Simulation summary

| compound | space group | system | theory | remark | result |
|---|---|---|---|---|---|
| a free-standing (110) film of 4 cation layers cut from tetragonal (P42/nmc) ZrO2 | - | indexed on a 3.6 × 3.6 × 5.2 Å cell, with 2 × (O replaced by 2 F) on each face per 26 Å² cell | HSE06 on r2SCAN+rVV10 geometries | not checked against measurements | bulk energy of the parent phase with respect to monoclinic P21/c bulk 95.3 meV per cation |
| gaseous GeHI2 | - | name: diiodogermyl radical | binary-encounter-Bethe (BEB) theory on Hartree-Fock orbitals with an ωB97M-V threshold | not checked against measurements | Maxwellian EII rate coefficient at kT_e = 2 eV 8e-16 m³/s; Maxwellian EII rate coefficient at kT_e = 3 eV 5.6e-15 m³/s; Maxwellian EII rate coefficient at kT_e = 5 eV 3.1e-14 m³/s; Maxwellian EII rate coefficient at kT_e = 10 eV 1.3e-13 m³/s |
| tetragonal (P42/nmc) phase of HfO2 doped with Gd on 6.25% of cation sites, with 1.56% of the O sites vacant for charge compensation | - | -1% biaxial strain relative to the polar phase's (001) plane, lowest-energy orientation for this phase, one Hf30Gd2O63 SQS cell | r2SCAN+rVV10 | the tetragonal cell is distorted, and is tetragonal only on average; the atoms moved further after the cell was relaxed, which leaves some stress | average QTAIM atomic charge of Gd 2.22 e; average QTAIM atomic charge of Hf 2.73 e; average QTAIM atomic charge of O -1.37 e |
| hexafluoroacetylacetone (enol) adsorbed on dried amorphous SiO2, with strained, exposed Si and 1.4 free OH per nm² | - | coverage 0.69 per nm², reacted: split into C5HO2F6 (on Si) and H (on O), 1 O-H bond opened | rev-vdW-DF2//r2SCAN+rVV10 | the same calculation in r2SCAN+rVV10 missed its lab check; one small patch, and a learned potential made the glass; the surface is metastable, as it has a lower form; other products may be lower | reaction energy for chemisorption from the gas, with reaction at the surface (negative = exothermic) -2.21 eV |
| monoclinic HfO2 | P21/c | Cu on Hf's site, net spin 1 μB at charge 0 and 2 μB at charge -1, in a metastable form at charge 0 | r2SCAN + one-dimensional multiphonon theory with HSE06 coupling | the same atoms are lower as another defect; may be a broken-symmetry spin state; the spin is unsure; the host also self-traps holes; from an extrapolated curve; other routes probably dominate; such values missed their lab check badly, and real capture can be far faster | hole-capture cross section of the -1 charge state at 300 K, direct multiphonon process 1.3e-17 cm² |
| amorphous-phase InGaZnO4 | - | Zn atom (bonded to 4 O; to 5 O without the defect; 2.44 Å from the defect) at an O vacancy holding one H (charge +1; as H on metal; the missing O was bonded to 1 In, 1 Ga and 2 Zn; nearest metals Ga at 1.9 Å, Zn at 2.3 Å, Zn at 2.4 Å, In at 2.5 Å and Zn at 3.2 Å) | DFT (r2SCAN) | such values missed their lab check; a learned potential made the glass | ⁶⁷Zn NQCC (C_Q) -31.0 MHz; asymmetry ηQ of the quadrupole coupling tensor 0.79 |
| an adlayer of SiH3 on Si-terminated PtSi(011) (axes b < a < c) | - | 1.58 nm² cell | r2SCAN+rVV10//rev-vdW-DF2 | not checked against measurements | average formation energy per adsorbate at a coverage of 7.6 nm⁻², relative to gas-phase SiH4 and H2 -0.62 eV; average formation energy per adsorbate at a coverage of 8.9 nm⁻², relative to gas-phase SiH4 and H2 -0.35 eV; average formation energy per adsorbate at a coverage of 10.1 nm⁻², relative to gas-phase SiH4 and H2 -0.10 eV |
| amorphous-phase In2O3 | - | O atom (of a hydroxyl; neighbours In at 2.25 Å (which has 5 O), In at 2.30 Å (6 O), In at 2.35 Å (6 O); H at 0.996 Å; 1.0 Å from the defect) at interstitial H (charge +1; as a hydroxyl; nearest metals In at 2.6 Å, In at 2.6 Å, In at 2.9 Å, In at 3.0 Å and In at 3.2 Å), smeared by 1 eV, energy axis anchored to the peak position measured for ZnO | r2SCAN with half a core hole | not checked against measurements; a learned potential made the glass | X-ray absorption cross-section σ at O K-edge peak 1 of 2 0.80 Mb; O K-edge XANES peak height (absolute cross section, 2nd of 2 peaks) 1.43 Mb |
| hydrogen loss from adsorbed CH2 (CH2* → CH* + H*) on the Mo/Si-terminated (110) slab of tetragonal MoSi2 | - | - | harmonic transition-state theory on optB88-vdW//rev-vdW-DF2 | the same calculation in rev-vdW-DF2 missed its lab check on barriers | log10(kf/s⁻¹) at 200 °C 11.9; log10(kf/s⁻¹) at 300 °C 12.2; log10(kf/s⁻¹) at 400 °C 12.3; common logarithm of the rate constant of the back reaction in s⁻¹ per site, at 300 °C and unit coverages 6.2 |
| an isolated pair of neutral O and P atoms | - | lowest electronic state found, relative to the separate atoms | scalar-relativistic MP2 | not checked against measurements | E_int at R = 0.1 Å 9044.5 eV; E_int at R = 0.125 Å 6354.8 eV; E_int at R = 0.15 Å 4703.7 eV; E_int at R = 0.2 Å 2834.6 eV; E_int at R = 0.25 Å 1817.6 eV; E_int at R = 0.3 Å 1206.5 eV |
| V_O in a-In-Zn-O (In:Zn = 1:1) | - | 162-atom model no. 2 | DD-PBE0 | a learned potential made the glass; not checked against measurements | thermodynamic (+2/0) level measured downwards from the conduction band minimum, with the site optimized separately for each charge state 0.06 eV |
| AlF3 adsorbed on hydroxylated α-Al2O3(0001), with 15.3 bridging OH per nm² | - | coverage 0.73 per nm², intact | r2SCAN+rVV10 | - | adsorbate net charge from Bader analysis -0.04 e; adsorption-induced vacuum level shift 0.96 eV |
| Al(CH3)F* → Al(CH3)* + F* on W(110) | - | - | r2SCAN+rVV10//rev-vdW-DF2 | this method puts whole depositions too far uphill | surface reaction energy ΔE, each adsorbate in its own cell 0.19 eV |
| the Σ27 (552)[1-10] symmetric tilt grain boundary in fcc Cu | - | - | DFT (r2SCAN) | - | distance from the centre of the largest interstitial void to the nearest atomic nucleus 2.00 Å |
| 4H-CSi | - | N diffusing interstitially, path: the lowest for long-range travel within one plane, charge 0 | DFT-PBEsol | not checked against measurements | Em 2.24 eV |
| Si | Fd-3m | interstitial titanium atom at the Frank partial dislocation bounding an extrinsic stacking fault, Burgers vector 1/3⟨111⟩, line along ⟨110⟩, fault plane (111), core structure: 5/7 ring, with every atom fourfold, one defect per 15.4 Å of line | HSE06 on r2SCAN geometries | the same calculation in r2SCAN missed its lab check | Eb to the dislocation (Eb > 0 attractive), EF − E_VBM = 0.19 eV 0.55 eV; Eb to the dislocation (Eb > 0 attractive), EF − E_VBM = 0.8 eV 0.69 eV |
| a-In–Ga–Zn–O with cation ratio In:Ga:Zn = 1:1:2 | - | O atom (bonded to 1 In and 2 Zn; 2.99 Å from the defect) at interstitial H (charge +1; as a hydroxyl; nearest metals Zn at 2.2 Å, Zn at 2.5 Å, In at 2.6 Å, In at 2.8 Å and In at 2.8 Å) | DFT (r2SCAN) | not checked against measurements; a learned potential made the glass; without the cell's charged background, about 0.2 eV higher per unit of positive charge; with the core hole its sign may differ | ΔEB(O 1s, initial state) with respect to the pristine-film O average -0.10 eV; initial-state ΔBE(O 1s) vs. the same atom without the defect 0.46 eV |
| rutile O2Ti | - | nearest-neighbor H(i)–H(i) pair, charge state +2, C1 symmetry | PBEsol at r2SCAN's lattice | the perfect host has unstable modes in r2SCAN | length of the shortest H–O bond at the defect center 0.996 Å; r(H···O) to the closest acceptor faced by the other of the two H in the defect 2.014 Å; 2nd shortest d(H–O) at the defect 0.997 Å; H···O separation between one of the defect's two hydrogen atoms and the nearest acceptor it points towards 1.968 Å |
| dissociative ionization of gas-phase HfHCl3 by electron impact to give HfHCl2⁺ + Cl + 2e⁻ | - | - | PBE0-D3(BJ)//ωB97X-D3(BJ) | not checked against measurements | thermochemical threshold at 0 K 12.90 eV |
| the Σ85 (11 7 0)[001] symmetric tilt grain boundary in bcc Mo | - | - | DFT (r2SCAN) | - | nearest-neighbor Mo-Mo distance (shortest) 2.43 Å |
| reaction Ti(N(CH3)2)4* → Ti(N(CH3)2)3* + N(CH3)2* on Si-terminated C49-TiSi2(021) (axes a < c < b) | - | - | rev-vdW-DF2 | this method puts whole depositions too far uphill | surface reaction energy ΔE, each adsorbate in its own cell -1.18 eV |
| Ga0.75Sc0.25N (wurtzite), Lu content 2.08% of cation sites | - | 0 GPa, Ga35Sc12LuN48 quasirandom supercell, single configuration | r2SCAN+rVV10 | - | effective coordination number of nitrogen 3.9; mean N bond length 1.983 Å |
| gaseous WSF3⁺ | - | singlet, cation of: trifluorosulfidotungsten | ωB97X-D3(BJ) | - | zero-point energy correction 0.253 eV; lowest harmonic vibrational frequency 180 cm⁻¹; highest harmonic frequency ω_max 791 cm⁻¹ |
| the gas-phase reaction TeMeF → TeMe + F | - | - | CCSD(T)//PBE0-D3(BJ) | spin-orbit coupling is treated only roughly | bond strength as the dissociation enthalpy at T = 298 K 341.1 kJ mol⁻¹ |
| gas-phase silylation Ni(CH2CHCH2)Cp + SiH4 → Ni(CH2CHCH2)(SiH3) + CpH | - | - | transition-state theory with Eckart tunneling on r2SCAN-D4//ωB97X-D3(BJ) | not checked against measurements; part of the path wasn't followed, so the barrier may be higher | log10(k∞/cm³ molecule⁻¹ s⁻¹) at 100 °C -32.4; log10(k∞/cm³ molecule⁻¹ s⁻¹) at 200 °C -27.0; log10(k∞/cm³ molecule⁻¹ s⁻¹) at 300 °C -23.4; log10(k∞/cm³ molecule⁻¹ s⁻¹) at 400 °C -21.0 |
| the product complex of the gas-phase ligand exchange Ti(CH3)Cl3 + AlH3 → TiHCl3 + AlH2(CH3) | - | singlet | PW6B95-D3(BJ)//ωB97X-D3(BJ) | not checked against measurements | H_rel (298 K, separated reactants as zero) -97.7 kJ mol⁻¹ |
| gas-phase dissociative ionization e⁻ + PO(OMe) → PO⁺ + OCH3 + 2 e⁻ | - | - | ωB97M-V//ωB97X-D3(BJ) | not checked against measurements | thermochemical threshold at 0 K 12.62 eV |
| gaseous EtCHO | - | name: propanal | ωB97M-V//ωB97X-D3(BJ) | - | VIE 9.99 eV; IP_ad 9.84 eV |
| bare Ru(0001) | - | reaction [C6H17N2Si]* + Hf(MeCp)2Me(OMe) → Me* + [C6H17N2Si]Hf(MeCp)2(OMe)* (Hf(MeCp)2Me(OMe) = methoxo(methyl)bis(methylcyclopentadienyl)hafnium) at a full inhibitor layer of bis(dimethylamino)dimethylsilane (bound by SiMe2(NMe2)2 → SiC6H17N2* + ½ H2; 1.9 per nm²), 1.57 nm² cell, gas at 10 Pa | transition-state theory on optB88-vdW//r2SCAN+rVV10 | not checked against measurements; an unconfirmed saddle; with estimated vibrations | log10 of the forward rate constant from the adsorbed state (s⁻¹) at 250 °C -6.8 |
| amorphous InZnO_x (In/Zn = 1/3) | - | Zn atom (bonded to 4 O; 2.99 Å from the defect) at an O vacancy (charge 0; the missing O was bonded to 2 In and 2 Zn; nearest metals Zn at 1.5 Å, In at 1.9 Å, In at 2.4 Å, Zn at 2.6 Å and Zn at 3.0 Å) | HSE06 on r2SCAN geometries | such values missed their lab check; a learned potential made the glass; it may ionize in a larger cell; includes a lasting rearrangement of the glass | ⁶⁷Zn NQCC (C_Q) -14.6 MHz |
| neutral loss of NH2 on electron ionization of gaseous La(NH2)3 (products: La(NH2)2⁺ + NH2 + 2 e⁻) | - | - | CCSD(T)//ωB97X-D3(BJ) | not checked against measurements | thermochemical threshold at 0 K 8.88 eV |
| gas-phase reaction SeH(OtBu) → SeH(OH) + Me2C=CH2 | - | - | transition-state theory on PBE0-D3(BJ) | not checked against measurements | decadic logarithm of k∞ in s⁻¹ at a temperature of 200 °C -9.2; decadic logarithm of k∞ in s⁻¹ at a temperature of 300 °C -5.2; decadic logarithm of k∞ in s⁻¹ at a temperature of 400 °C -2.3 |